| compound | symmetry | case | theory | remark | k_stretch(H–B) for the nearest B [eV/Å²] | k_stretch(H–As) for the nearest As [eV/Å²] | radial force constant k_r between H and each of the 2nd to 4th closest neighbouring As atoms [eV/Å²] |
|---|---|---|---|---|---|---|---|
| cubic boron arsenide | F-43m | hydrogen interstitial, uncharged, spin magnetic moment 1 μ_B | PBEsol | from a small supercell, whose images affect the defect strongly; rough, as an atom is too loosely held to be harmonic | 13.2 | 3.2 | 1.2 |